silicon carbide (SiC) (P6₃mc, No. 186), oxygen replacing carbon at the silicon-core 30° Shockley partial basal dislocation, 4H polytype, Burgers vector 1/3⟨1-100⟩, line along ⟨11-20⟩, glide plane (0001), core structure: glide set, with its core atoms paired along the line, one defect per 12.3 Å of line
functional: DFT (r2SCAN)
remark: this method missed its lab check in Si
binding energy to the dislocation (positive if they attract, Fermi level at mid-gap, charge +1 at the core and +2 in the bulk): 0.63 eV
binding energy to the dislocation (positive if they attract, charge +2): 0.49 eV
binding energy to the dislocation (positive if they attract, charge +1): 1.03 eV
binding energy to the dislocation (positive if they attract, charge 0): 1.71 eV

titanium (Ti) (P6₃/mmc, No. 194), Cu substituting for Ti at an ⟨a⟩-type edge dislocation on the prismatic plane, slip vector 1/3⟨11-20⟩, slip plane (11̄00), dislocation line parallel to [0001], linear defect density 1 per 9.2 Å
functional: RPBE on PBEsol geometries
remark: the same calculation in r2SCAN missed its lab check in other metals
binding energy to the dislocation (positive if they attract): 0.60 eV

gallium arsenide (GaAs) (F4̄3m, No. 216), Mg substituting for Ga at the As core of a 30° Shockley partial, Burgers vector 1/6⟨112⟩, line along ⟨110⟩, glide plane (111), core structure: glide set, with its core atoms paired along the line, one defect per 16.0 Å of line
functional: dielectric-dependent r2SCAN hybrid on r2SCAN geometries
remark: the same calculation in r2SCAN missed its lab check in Si; includes the potential of a charged line, which depends on the cell
binding energy to the dislocation (positive if they attract, charge -1): 0.58 eV

GaN (P63mc), interstitial Mg at the threading edge (a-type) dislocation, Burgers vector 1/3⟨11-20⟩, line along [0001], glide plane (1-100), core structure: 8 ring, one defect per 10.4 Å of line
functional: dielectric-dependent r2SCAN hybrid on r2SCAN geometries
remark: the same calculation in r2SCAN missed its lab check in Si; the clean core has a lower form, which was corrected for; the core shifts or is rebuilt, so it depends on the defects' spacing
binding energy to the dislocation (positive if they attract, Fermi level at mid-gap, charge 0 at the core and +2 in the bulk): 3.94 eV

gallium phosphide (GaP) (F4̄3m, No. 216), Be_Ga at the perfect screw dislocation, Burgers vector 1/2⟨110⟩, line along ⟨110⟩, core structure: glide set, reconstructed with a double period, one defect per 15.4 Å of line
functional: DFT (r2SCAN)
remark: this method missed its lab check in Si
binding energy to the dislocation (positive if they attract, Fermi level 0.16 eV above the valence band): 1.00 eV
binding energy to the dislocation (positive if they attract, Fermi level 1.38 eV above the valence band): 0.10 eV

rhodium (Rh) (Fm3̄m, No. 225), O interstitial at the 1/2⟨110⟩ edge dislocation, dislocation with b = 1/2⟨110⟩ lying along ⟨112⟩ in the (111) slip plane, defect–image distance 9.3 Å along the line
functional: DFT (PBEsol)
remark: the same calculation in r2SCAN missed its lab check in other metals
binding energy to the dislocation (positive if they attract): 1.43 eV

silicon (Si) (Fd3̄m, No. 227), Mg interstitial at the interstitial-type Frank partial dislocation, Burgers vector 1/3⟨111⟩, line along ⟨110⟩, fault plane (111), core structure: 5/7 ring, with every atom fourfold, one defect per 15.4 Å of line
functional: DFT (r2SCAN)
remark: this method missed its lab check
binding energy to the dislocation (positive if they attract, Fermi level at mid-gap, charge 0 at the core and +2 in the bulk): 0.86 eV
binding energy to the dislocation (positive if they attract, charge +2): 0.75 eV
binding energy to the dislocation (positive if they attract, charge +1): 0.92 eV

tungsten (W) (Im3̄m, No. 229), W-site Bi impurity at the edge dislocation (b = 1/2⟨111⟩), dislocation with b = 1/2⟨111⟩ lying along ⟨112⟩ in the (110) slip plane, defect–image distance 7.7 Å along the line
functional: r2SCAN on PBEsol geometries
remark: this method missed its lab check
binding energy to the dislocation (positive if they attract): 2.65 eV

ruthenium (Ru) (P6₃/mmc, No. 194), C in an interstitial site at an edge ⟨a⟩ dislocation on the prismatic plane, slip vector 1/3⟨11-20⟩, slip plane (11̄00), dislocation line parallel to [0001], linear defect density 1 per 8.5 Å
functional: RPBE on PBEsol geometries
remark: the same calculation in r2SCAN missed its lab check in other metals
binding energy to the dislocation (positive if they attract): 1.39 eV

molybdenum (Mo) (Im3̄m, No. 229), 1/2⟨111⟩ screw dislocation with an N interstitial, dislocation with b = 1/2⟨111⟩ lying along ⟨111⟩, defect–image distance 8.1 Å along the line
functional: DFT (PBEsol)
remark: the same calculation in r2SCAN missed its lab check in other metals
binding energy to the dislocation (positive if they attract): 1.47 eV

copper (Cu) (Fm3̄m, No. 225), substitutional Ga on the Cu site at the 1/2⟨110⟩ 60° dislocation, dislocation with b = 1/2⟨110⟩ lying along ⟨110⟩ in the (111) slip plane, defect–image distance 7.6 Å along the line
functional: DFT (PBEsol)
remark: the same calculation in r2SCAN missed its lab check
binding energy to the dislocation (positive if they attract): 0.12 eV

indium phosphide (InP) (F4̄3m, No. 216), As substituting for P at the In core of a 90° Shockley partial, Burgers vector 1/6⟨112⟩, line along ⟨110⟩, glide plane (111), core structure: glide set, with the double-period reconstruction, one defect per 16.7 Å of line
functional: DFT (r2SCAN)
remark: this method missed its lab check in Si
binding energy to the dislocation (positive if they attract, Fermi level 0.54 eV above the valence band): 0.18 eV
binding energy to the dislocation (positive if they attract, Fermi level 1.03 eV above the valence band): 0.17 eV

tantalum (Ta) (Im3̄m, No. 229), ruthenium replacing tantalum at the pure screw (1/2)⟨111⟩ dislocation, dislocation with b = 1/2⟨111⟩ lying along ⟨111⟩, defect–image distance 8.5 Å along the line
functional: r2SCAN on PBEsol geometries
remark: this method missed its lab check; only the best place tried, as it's hardly bound or is repelled
binding energy to the dislocation (positive if they attract): -0.03 eV

palladium (Pd) (Fm3̄m, No. 225), H interstitial at the 1/2⟨110⟩ edge dislocation, dislocation with b = 1/2⟨110⟩ lying along ⟨112⟩ in the (111) slip plane, defect–image distance 9.5 Å along the line
functional: DFT (PBEsol)
remark: the same calculation in r2SCAN missed its lab check
binding energy to the dislocation (positive if they attract): 0.16 eV

iridium (Ir) (Fm3̄m, No. 225), substitutional Ta on the Ir site at the 1/2⟨110⟩ 60° dislocation, dislocation with b = 1/2⟨110⟩ lying along ⟨110⟩ in the (111) slip plane, defect–image distance 8.1 Å along the line
functional: DFT (PBEsol)
remark: the same calculation in r2SCAN missed its lab check in other metals
binding energy to the dislocation (positive if they attract): 0.56 eV

Nb (Im-3m), Zn on Nb's site at the 1/2⟨111⟩ edge dislocation, Burgers vector 1/2⟨111⟩, line along ⟨112⟩, glide plane (110), one defect per 8.0 Å of line
functional: DFT (PBEsol)
remark: the same calculation in r2SCAN missed its lab check in other metals
binding energy to the dislocation (positive if they attract): 0.44 eV